First-principles data

Calculations on HfTiCu3 (100) (P4/nmm) (4.8 Å thick film) with DFT-LDA yield a work function Φ of 3.75 eV.
With DFT (PBEsol), we obtain for the (11-20) surface of NiAgCu2 (R-3m) (5.2 Å film) a work function Φ of 4.41 eV.
With r²SCAN+SOC, we obtain for Ta3Au2 (001) (I4/mmm) (15.2 Å thick film) a work function Φ of 5.00 eV.
Calculations on BaSr2Cu (11-20) (R-3m) (4.3 Å thick film) with HSE06 hybrid DFT yield a work function Φ of 2.50 eV.
Calculations on a (110)-oriented film of Pd3Te (around 14 angstroms thick, outermost palladium swapped out for platinum) with r2SCAN meta-GGA (remark: doubtful: the cells may differ in a second way, such as a distortion that only some of them made, so their differences needn't come from the stated change) yield a work function Φ of 4.66 eV.
Calculations on the (101) surface of Sc3SnO (P4/mbm) (12.7 Å film) with r2SCAN meta-GGA yield a work function Φ of 2.95 eV.
With r2SCAN meta-GGA, we obtain for a (001)-oriented film of Ba2Sr2Zn (ca. 13 Å thick, in the ordered crystal's own setting, outermost Sr sites occupied by La) a work function Φ of 2.63 eV.
With DFT (PBEsol), we obtain for Mg4Sn3 (100) (Immm) (8.1 Å thick film) a work function Φ of 3.71 eV.
Calculations on CsCl-type ScCo (110) (13.0 Å thick film) with DFT (PBEsol) (remark: doubtful) yield a work function Φ of 3.92 eV.
With HISS, we obtain for Mo3Ru2Ni (11-20) (P-6m2) (8.2 Å thick film) a work function Φ of 4.13 eV.
Calculations on WSTe (001) (F-43m) (15.2 Å thick film) with SCAN+rVV10 yield a work function Φ of 4.80 eV.
Calculations on Zr2NiZn3 (10-10) (P6_3/mmc) (13.2 Å thick film) with r2SCAN meta-GGA yield a work function Φ of 3.67 eV.
With DFT (PBEsol), we obtain for TiNbCN (110) (C2/m) (7.8 Å thick film) a work function Φ of 3.30 eV.
Calculations on a (11-20)-oriented film of LaAuAs (with a thickness of about 9 Å, orientation given in the ordered crystal's own axes) with rev-vdW-DF2 yield a work function Φ of 4.32 eV.
Calculations on TaPd (110) (P4/mmm) (3.9 Å thick film) with AM05 yield a work function Φ of 3.84 eV.
With HISS, we obtain for the (10-11) surface of Ta6Ru7 (R-3m) (13.1 Å film) a work function Φ of 4.14 eV.